We ran r2SCAN meta-GGA on magnesium incorporated on the gallium sublattice in monoclinic gallium(III) oxide (charge-state-specific ground-state geometry) (remark: not checked against measurements) and found that its ΔV_rel (q = -1, EF = EV) is 3.1 Å^3, its relaxation volume in charge state -1 with the Fermi level at the conduction band minimum is -4.1 Å^3, its ∂E^f/∂ε_biax, (001) plane, tensile ε > 0, q = -1, EF = VBM is -54 meV/% and its ∂E_form/∂ε for [100] uniaxial loading with free lateral relaxation, tensile strain positive, charge -1, Fermi energy at the VBM is -16 meV/%.

We ran r2SCAN meta-GGA on copper incorporated on the silicon sublattice in 4H-silicon carbide (charge-state-specific ground-state geometry) (remark: not checked against measurements) and found that its defect relaxation volume for q = 0 is 3.1 Å^3, its slope of the defect formation energy versus biaxial strain in the (001) plane (tensile positive) for charge state 0 is -79 meV/% and its dE_f/dε (uniaxial stress ∥ [100], tensile ε > 0, q = 0) is -32 meV/%.

We ran r2SCAN meta-GGA on oxygen displaced off-center from the nickel lattice site in Al3Ni5 (space group Cmmm) (the 4h Ni site, with the a axis shorter than b) and found that its ΔV_rel, 192-site supercell is 3.0 Å^3, its minimum interatomic distance between the defect atom and Al is 1.82 Å, its off-centre displacement of the O defect atom from its site is 1.19 Å and its net atomic charge of the O defect atom from Bader analysis is -1.75 e.

We ran r2SCAN meta-GGA on a lutetium monovacancy in LuAl3 (space group Pm-3m) and found that its ΔV_rel, 216-site supercell is -8.8 Å^3 and its shortest vacancy–Al distance is 2.85 Å.

When Sb on Rh's site in Rh (space group Fm-3m) is calculated with RPBE (remark: the same calculation in PBEsol missed its lab check), the relaxation volume is 5.8 Å^3, the slope of the defect formation energy versus biaxial strain in the (111) plane (tensile positive) is -129 meV/% and the slope of defect formation energy vs. axial tensile strain, uniaxial stress in the [100] direction is -35 meV/%.

When phosphorus incorporated on the oxygen sublattice in alpha-quartz silicon dioxide (charge-state-specific ground-state geometry) is calculated with DD-r2SCAN (remark: the spin is unsure; not checked against measurements), the ΔV_rel (q = +1, EF = EV) is 21.5 Å^3 and the relaxation volume in charge state +1 with the Fermi level at the conduction band minimum is 42.2 Å^3.

When helium at an interstitial site in CaF2-type cobalt disilicide (in the energetically most favorable arrangement on its migration route) is calculated with r2SCAN meta-GGA (remark: not checked against measurements), the relaxation volume is 3.8 Å^3.

When Zn on Si's site in beta-Si3N4 (space group P63/m) (in its lowest form at each charge) is calculated with DD-r2SCAN (remark: not checked against measurements), the defect relaxation volume for q = 0 is 9.2 Å^3.

When a pair made of a nitrogen monovacancy and an aluminum monovacancy in wurtzite aluminum nitride (space group P6_3mc) (charge-state-specific ground-state geometry) is calculated with DD-r2SCAN (remark: not checked against measurements), the ΔV_rel (q = -1, EF = EV) is 4.3 Å^3, the relaxation volume in charge state -1 with the Fermi level at the conduction band minimum is -2.7 Å^3, the ∂E^f/∂ε_biax, (001) plane, tensile ε > 0, q = -1, EF = VBM is -235 meV/%, the minimum ∂E_form/∂ε over orientations, uniaxial tension along [100] with lateral relaxation, charge state -1, Fermi level at Ev is -85 meV/% and the upper limit over orientations of the formation energy vs. tensile strain slope, uniaxial stress along [100], charge -1, Fermi energy at the valence band edge is -81 meV/%.

When a pair made of nitrogen incorporated on the oxygen sublattice and chlorine incorporated on the oxygen sublattice in monoclinic zirconium dioxide (charge-state-specific ground-state geometry) is calculated with HSE06 hybrid DFT (remark: not checked against measurements), the ΔV_rel (q = -1, EF = EV) is 6.8 Å^3 and the relaxation volume in charge state -1 with the Fermi level at the conduction band minimum is 7.4 Å^3.

When a pair made of hydrogen at an interstitial site and an oxygen monovacancy in wurtzite beryllia (space group P6_3mc) (charge-state-specific ground-state geometry) is calculated with r2SCAN meta-GGA (remark: not checked against measurements), the ΔV_rel (q = -3, EF = EV) is 15.7 Å^3, the relaxation volume in charge state -3 with the Fermi level at the conduction band minimum is -8.0 Å^3, the ∂E^f/∂ε_biax, (001) plane, tensile ε > 0, q = -3, EF = VBM is -373 meV/%, the minimum ∂E_form/∂ε over orientations, uniaxial tension along [100] with lateral relaxation, charge state -3, Fermi level at Ev is -189 meV/% and the upper limit over orientations of the formation energy vs. tensile strain slope, uniaxial stress along [100], charge -3, Fermi energy at the valence band edge is -74 meV/%.

We ran r2SCAN meta-GGA on tantalum incorporated on the silicon sublattice in CoSi (cobalt monosilicide) (space group P2_13) and found that its ΔV_rel, 216-site supercell is 8.6 Å^3, its minimum interatomic distance between the defect atom and Co is 2.43 Å and its net atomic charge of the Ta defect atom from Bader analysis is 1.32 e.

When phosphorus incorporated on the hafnium sublattice in baddeleyite-type hafnia (charge-state-specific ground-state geometry) is calculated with HSE06 hybrid DFT (remark: not checked against measurements), the ΔV_rel (q = +1, EF = EV) is 3.7 Å^3, the relaxation volume in charge state +1 with the Fermi level at the conduction band minimum is 3.8 Å^3, the ∂E^f/∂ε_biax, (001) plane, tensile ε > 0, q = +1, EF = VBM is 31 meV/% and the ∂E_form/∂ε for [100] uniaxial loading with free lateral relaxation, tensile strain positive, charge +1, Fermi energy at the VBM is -42 meV/%.

We ran r2SCAN meta-GGA on a substitutional iron impurity in Al (aluminum) (space group Fm-3m) (remark: the same calculation in PBEsol missed its lab check) and found that its relaxation volume is -7.7 Å^3, its slope of the defect formation energy versus biaxial strain in the (111) plane (tensile positive) is 53 meV/% and its slope of defect formation energy vs. axial tensile strain, uniaxial stress in the [100] direction is 15 meV/%.

When interstitial H in HfZrO4 (space group Pc) (an ordered alloy, in its lowest form at each charge) is calculated with r2SCAN meta-GGA (remark: not checked against measurements), the ΔV_rel (q = +1, EF = EV) is 1.7 Å^3, the relaxation volume in charge state +1 with the Fermi level at the conduction band minimum is 3.8 Å^3, the ∂E^f/∂ε_biax, (001) plane, tensile ε > 0, q = +1, EF = VBM is -27 meV/% and the ∂E_form/∂ε for [100] uniaxial loading with free lateral relaxation, tensile strain positive, charge +1, Fermi energy at the VBM is -33 meV/%.

When carbon at an interstitial site in CuAu-I ordered GaInAs2 (ordered alloy, lowest-energy configuration along the migration path) is calculated with r2SCAN meta-GGA (remark: a rival form or path lies close; not checked against measurements), the ΔV_rel (q = +2, EF = EV) is 19.4 Å^3 and the relaxation volume in charge state +2 with the Fermi level at the conduction band minimum is 50.2 Å^3.

When a substitutional manganese impurity in diamond cubic silicon (space group Fd-3m) (charge-state-specific ground-state geometry) is calculated with HSE06 hybrid DFT, the ΔV_rel (q = -1, EF = EV) is 5.9 Å^3, the relaxation volume in charge state -1 with the Fermi level at the conduction band minimum is 8.7 Å^3, the minimum dE_f/dε over defect orientations for biaxial tensile strain in the (001) plane, q = -1, EF at the VBM is -126 meV/%, the upper bound over defect orientations of the formation energy change per unit tensile biaxial strain in the (001) plane, charge -1, Fermi level at VBM is -5 meV/%, the minimum ∂E_form/∂ε over orientations, uniaxial tension along [110] with lateral relaxation, charge state -1, Fermi level at Ev is -59 meV/% and the upper limit over orientations of the formation energy vs. tensile strain slope, uniaxial stress along [110], charge -1, Fermi energy at the valence band edge is -2 meV/%.

When a silicon antisite on the palladium site in Pd2Si (palladium silicide) (space group P-62m) (Wyckoff multiplicity 3, site symmetry m2m, lowest such form found) is calculated with r2SCAN meta-GGA (remark: the crystal distorts easily, so it may depend on the cell), the ΔV_rel, 108-site supercell is 2.4 Å^3 and the Bader charge of the Si antisite atom is 0.48 e.

When a vacancy of O next to a vacancy of Y in cubic Y2O3 (space group Ia-3) (in its lowest form at each charge) is calculated with r2SCAN meta-GGA (remark: not checked against measurements), the ΔV_rel (q = -2, EF = EV) is 9.6 Å^3 and the relaxation volume in charge state -2 with the Fermi level at the conduction band minimum is 0.9 Å^3.

We ran r2SCAN meta-GGA on a substitutional lithium impurity in fcc copper (remark: the same calculation in PBEsol missed its lab check) and found that its relaxation volume is 0.4 Å^3, its slope of the defect formation energy versus biaxial strain in the (111) plane (tensile positive) is -5 meV/% and its slope of defect formation energy vs. axial tensile strain, uniaxial stress in the [100] direction is -1 meV/%.

We ran r2SCAN meta-GGA on a pair made of phosphorus incorporated on the nitrogen sublattice and fluorine incorporated on the nitrogen sublattice in wurtzite gallium(III) nitride (space group P6_3mc) (charge-state-specific ground-state geometry) (remark: not checked against measurements) and found that its defect relaxation volume for q = 0 is 19.6 Å^3, its slope of the defect formation energy versus biaxial strain in the (001) plane (tensile positive) for charge state 0 is -292 meV/%, its strain sensitivity of the defect formation energy under [100] uniaxial tensile stress, signed minimum over orientations (q = 0) is -165 meV/% and its rate of change of the formation energy with uniaxial-stress tensile strain along [100], q = 0, highest value over orientations is 8 meV/%.

When a pair made of an oxygen monovacancy and fluorine incorporated on the oxygen sublattice in cubic scandia (space group Ia-3) (charge-state-specific ground-state geometry) is calculated with HSE06 hybrid DFT (remark: not checked against measurements), the ΔV_rel (q = -1, EF = EV) is 6.0 Å^3, the relaxation volume in charge state -1 with the Fermi level at the conduction band minimum is 4.7 Å^3, the minimum dE_f/dε over defect orientations for biaxial tensile strain in the (001) plane, q = -1, EF at the VBM is -82 meV/%, the upper bound over defect orientations of the formation energy change per unit tensile biaxial strain in the (001) plane, charge -1, Fermi level at VBM is -73 meV/%, the minimum ∂E_form/∂ε over orientations, uniaxial tension along [110] with lateral relaxation, charge state -1, Fermi level at Ev is -60 meV/% and the upper limit over orientations of the formation energy vs. tensile strain slope, uniaxial stress along [110], charge -1, Fermi energy at the valence band edge is -3 meV/%.

When interstitial oxygen in alpha-aluminum oxide (charge-state-specific ground-state geometry) is calculated with HSE06 hybrid DFT (remark: not checked against measurements), the ΔV_rel (q = -2, EF = EV) is 11.4 Å^3, the relaxation volume in charge state -2 with the Fermi level at the conduction band minimum is -5.0 Å^3, the ∂E^f/∂ε_biax, (001) plane, tensile ε > 0, q = -2, EF = VBM is -530 meV/%, the minimum ∂E_form/∂ε over orientations, uniaxial tension along [100] with lateral relaxation, charge state -2, Fermi level at Ev is -194 meV/% and the upper limit over orientations of the formation energy vs. tensile strain slope, uniaxial stress along [100], charge -2, Fermi energy at the valence band edge is -170 meV/%.

We ran HSE06 hybrid DFT on manganese incorporated on the magnesium sublattice in MgO (magnesia) (space group Fm-3m) (charge-state-specific ground-state geometry) (remark: not checked against measurements) and found that its ΔV_rel (q = +2, EF = EV) is 0.4 Å^3 and its relaxation volume in charge state +2 with the Fermi level at the conduction band minimum is 21.0 Å^3.